DFT results

DFT-PBEsol gives Ta substituting for W in TiWCN (P3m1) (25% Ta) a density of states within about 0.4 eV of the Fermi level of 0.455 states/eV per atom, a spin polarisation near the Fermi level of 11.65 %, a net spin moment of the cell of 2.378 μB and a largest spin moment on one atom of 0.374 μB. HSE06@PBE predicts that the (11-20) surface of hexagonal La2O3 (P-3m1) (3.9 Å film) has a calculated band gap of 4.06 eV. In experiments on bulk La2O3 (P-3m1), the band gap is 5.5 eV. DFT-PBEsol gives InSb (indium antimonide) (remark: doubtful: the k-mesh, or the interpolation on it, may be too coarse) a longitudinal speed of sound in a polycrystal of 3.257 km/s, a transverse speed of sound in a polycrystal of 1.521 km/s and an elastic Debye temperature of 156.3 K. Measurements on it find a longitudinal speed of sound of 3.59 km/s (293 K), a transverse speed of sound of 1.91 km/s (293 K) and a Debye temperature of 200 K (calorimetric, limit at 0 K). DFT-HSE06 gives a 2D sheet of GaTe (gallium telluride) an ionization potential of 5.64 eV. DFT-HSE06 predicts that a gallium substitutional on silicon (GaSi) in GeSiO4 (C2, #5) (1 in every 6 substituted) has a calculated widest gap near the Fermi level of 4.900 eV, a calculated gap between filled and empty levels of 0.473 eV, a net spin moment of the cell of 1 μB and a largest spin moment on one atom of 0.282 μB. DFT-PBE predicts that a bismuth substitutional on magnesium (BiMg) in normal spinel magnesium gallate (1 in every 4 substituted) (remark: doubtful: it includes the strain energy of another functional's geometry) has a substitution energy of 6.65 eV. DFT (LDA) gives double perovskite cesium silver indium bromide (Fm-3m, #225) a volume of 31.3 Å³ per atom. WC gives BC8 silicon(110) surface (H-capped slab of thickness 7.0 Å) an ionization potential of 4.68 eV.